{"compound": "In7P4Sb3", "space_group": "P1", "system": "neutral P vacancy (site 4 of 4), 28-atom cell, from the pure elements", "method": "DFT (PBEsol)", "defect formation enthalpy ΔHf [eV]": 2.1}
{"compound": "Fe₇Ni₂", "system": "(0001)-cut slab, film thickness ~7 Å, {111}-oriented with respect to the parent cubic axes, Mn in place of the outermost Fe", "method": "PBEsol+SOC", "WF [eV]": 3.8}
{"compound": "ScBi₄SbTe₉", "space_group": "Cm, No. 8", "system": "Ge substitutional on Bi (site 3 of 4), 1-in-12 replacement", "method": "r2SCAN+D3(BJ)", "substitution energy E_sub [eV]": 0.9}
{"compound": "LiNbO3-type ZnGeO₃", "space_group": "R3c, No. 161", "system": "Rh substitutional on Ge, 1-in-8 replacement", "method": "r2SCAN meta-GGA", "substitution energy E_sub [eV]": 3.2}
{"compound": "TiTe", "space_group": "P4/nmm, No. 129", "method": "r2SCAN+D3(BJ)", "density of electronic states g(E) within roughly 0.4 eV on either side of the Fermi level [states/eV per atom]": 0.713}
{"compound": "Cd₃Al₂GaBi₃Te₃", "space_group": "Cm, No. 8", "method": "SevenNet-l3i5 (machine-learned potential)", "ΔEf [eV per atom]": -0.2}
{"compound": "BaCa₂Ag₃O₆", "space_group": "C2/m, No. 12", "method": "HSE06 hybrid DFT", "density of electronic states g(E) within roughly 0.4 eV on either side of the Fermi level [states/eV per atom]": 0.123}
{"compound": "AgInZrTe₃", "space_group": "P2₁/m, No. 11", "system": "(010) slab, t_film = 10.2 Å", "method": "DFT-LDA", "remark": "doubtful: it includes the strain energy of another functional's geometry", "surface energy γ [J m⁻²]": 0.5}
{"compound": "LuIrAl", "space_group": "P6̄2m, No. 189", "system": "Sn substitutional on Al, 11.1% Sn substitution", "method": "OFR2", "density of electronic states g(E) within roughly 0.4 eV on either side of the Fermi level [states/eV per atom]": 0.518}
{"compound": "CsLiHgSe₂", "space_group": "I4̄m2, No. 119", "system": "Co substitutional on Li, 1-in-5 replacement", "method": "DFT-LDA", "remark": "doubtful: it includes the strain energy of another functional's geometry", "substitution energy E_sub [eV]": 4.1}
{"compound": "Ba₃TaSn₂O₉", "space_group": "P4/mmm, No. 123", "method": "HSE06 hybrid DFT", "density of electronic states g(E) within roughly 0.4 eV on either side of the Fermi level [states/eV per atom]": 0.065}
{"compound": "Ru₂Ir₃Zn", "space_group": "P4/mmm, No. 123", "system": "(110) slab, t_film = 5.7 Å", "method": "HSE06 hybrid DFT", "theoretical band gap [eV]": 0.0}
{"compound": "NiMoO4", "space_group": "Cmcm", "system": "(110) surface, 4.7 Å film", "method": "optB88-vdW", "conduction band minimum below the vacuum level [eV]": 6.5}
{"compound": "ordered Sc₀.₄Ga₀.₂Al₀.₄N", "space_group": "R3̄m, No. 166", "system": "Ge substitutional on Ga, 1-in-4 replacement", "method": "PET-OMAD-S (machine-learned potential)", "substitution energy E_sub [eV]": 0.9}
{"compound": "P2S3", "space_group": "Pmn21", "system": "sheet, 4 layers", "method": "HSE06+D3", "cleaving energy [J m⁻²]": 0.2}
{"compound": "Ni₁₂AlSi₃", "space_group": "P4/mmm, No. 123", "method": "DFT (PBEsol)", "density of electronic states g(E) within roughly 0.4 eV on either side of the Fermi level [states/eV per atom]": 0.791, "Hill-averaged shear modulus GH [GPa]": 113.1, "polycrystalline Young's modulus (Hill) [GPa]": 291.6, "elastic tensor component C11 [GPa]": 332.9, "elastic tensor component C12 [GPa]": 180.1, "elastic tensor component C13 [GPa]": 179.3}